DFT (r2SCAN) predicts that Nb₆Pd₃Au in Amm2, No. 38 has a volumetric mass density of 10.48 g cm⁻³, an average nearest-neighbor distance ⟨dNN⟩ of 2.775 Å, a length of lattice vector a of 4.701 Å, a lattice parameter b of 4.701 Å, a unit-cell edge length c of 15.40 Å and a mean distance between the gold site and the 14 closest atoms of 2.987 Å. DFT (PBEsol) gives CuNiO2 in Pmmm (+0.5% uniaxial strain along [010]) a density of states N(E) averaged over approximately EF ± 0.4 eV of 0.555 states/eV per atom, an energy relative to the unstrained structure of 0.131 meV atom⁻¹ and an axial stress under uniaxial loading (tensile positive) of 0.884 GPa. r²SCAN+D3(BJ) gives Ga₂STe₂ in C2/m, No. 12 (strained +3.6% in shear between [001] and [010]) (remark: doubtful) an electron band mass of 0.30 m_e. DFT (r2SCAN) predicts that Ga₂Al₅P₄As₃ in R3m, No. 160 ((101̄0) biaxial strain, ε = +0.5%) has a hole effective mass (harmonic mean over directions) of 0.312 m_e, an energy relative to the unstrained structure of 0.557 meV atom⁻¹ and an average of the two in-plane principal stresses (tension taken as positive) of 0.859 GPa. r²SCAN+rVV10 gives C in R3̄m, No. 166 (strained +3.6% in shear between [11̄00] and [112̄0]) (remark: doubtful: the cell may not be fully relaxed) an energy relative to the unstrained structure of 16.24 meV atom⁻¹ and a shear stress of 16.08 GPa. DFT-LDA gives NaYZn₂Ga₂ in P3̄m1, No. 164 a density of states N(E) averaged over approximately EF ± 0.2 eV of 0.293 states/eV per atom. LC-ωPBE predicts that Rb₄HfS₄ in I4̄2m, No. 121 has a calculated lowest direct bandgap of 8.242 eV. r²SCAN+rVV10 gives NiPd₅In₄ in C2/m, No. 12 a mean atomic volume of 18.3 A^3/atom. HSEsol predicts that Sc₆SnGeSe₄ in C2/m, No. 12 (using the Sc₆SnGeS₄ cell parameters) has a calculated band gap of 0.00 eV. DFT (r2SCAN) predicts that V2RuIrRh8 in C2/m (+3.6% shear strain between [100] and [010]) has an average nearest-neighbor distance ⟨dNN⟩ of 2.628 Å, a shortest V–X distance (X in the first shell) of 2.631 Å and a maximum first-shell V–neighbour separation r_max of 2.727 Å. optB86b-vdW predicts that C₅H₆N₂O₅ in P1̄, No. 2 has a calculated lowest direct bandgap of 2.647 eV. hybrid DFT (HSE06) gives Ni₄Cu₅In₃ in P3m1, No. 156 a calculated band gap of 0.00 eV. DFT (r2SCAN) predicts that FeCo₂Pd in P4/mmm, No. 123 has a density of states N(E) averaged over approximately EF ± 0.2 eV of 0.737 states/eV per atom, a Fermi velocity averaged over the Fermi surface of 4.340 10⁵ m/s, a spin polarisation near the Fermi level of -64.30 % and a maximum site-projected spin moment of 3.050 μ_B. PET-OMat-S (machine-learned potential) gives Ca₂Co₃P in R3̄m, No. 166 a bulk elastic modulus of 95 GPa. SevenNet-l3i5 (machine-learned potential) predicts that Zr₂ZnAl in P4/mmm, No. 123 (remark: doubtful: it relaxed to a cell whose proportions differ from the given one's by over 8%) has a GH of 30.22 GPa, a modulus of elasticity (Hill average) of 82.53 GPa, a second-order elastic constant C11 of 129.5 GPa, a second-order elastic constant C12 of 94.95 GPa, a second-order elastic constant C13 of 93.82 GPa and a second-order elastic constant C33 of 105.4 GPa. DFT-LDA predicts that C₄H₁₁NO₂ in P2₁/c, No. 14 (3 GPa) has a hole effective mass (harmonic mean over directions) of 1.296 m_e.